Calculated properties

Q: What does revPBE give for the (110) face of W (slab thickness = 4.5 Å)?
A: The electronic density of states near the Fermi level (within about 0.2 eV) is 0.994 states/eV per atom.

Task: estimate the DFT (LDA) result for the (111) face of L12 AuPd3 [Pm-3m] (slab thickness = 9.1 Å) (remark: doubtful).
Answer: electronic density of states near the Fermi level (within about 0.2 eV) 1.496 states/eV per atom

Q: What does DFT-PBE give for a (100) film of ordered W0.8Mo0.2 (~13 Å thick ({211} of the parent cubic lattice), outermost W replaced by Ru)?
A: The electronic density of states near the Fermi level (within about 0.2 eV) is 0.924 states/eV per atom.

Q: What does RPBE give for tetragonal CrRu2Zr [P4/mmm]?
A: The electronic density of states near the Fermi level (within about 0.2 eV) is 1.045 states/eV per atom, the Fermi-surface average of vF is 2.496 10⁵ m/s, the spin polarization around the Fermi energy is 72.31 % and the highest spin moment of any atom is 2.498 μB.

Task: estimate the DFT-PBEsol result for the (11-20) surface of MoP [P-6m2] (9.7 Å film).
Answer: electronic density of states near the Fermi level (within about 0.2 eV) 0.898 states/eV per atom

Task: estimate the DFT-PBEsol result for the (110) face of tetragonal MoNTi [I41md] (slab thickness = 4.4 Å).
Answer: electronic density of states near the Fermi level (within about 0.2 eV) 1.015 states/eV per atom

Task: estimate the DFT-PBEsol result for a (10-10) film of MoC (about 8 Å thick, with P for the outermost C).
Answer: electronic density of states near the Fermi level (within about 0.2 eV) 0.661 states/eV per atom

Q: What does DFT-PBEsol give for the (11-20) face of rhombohedral C2CrTi [R-3m] (slab thickness = 8.8 Å) (remark: doubtful)?
A: The electronic density of states near the Fermi level (within about 0.2 eV) is 0.461 states/eV per atom.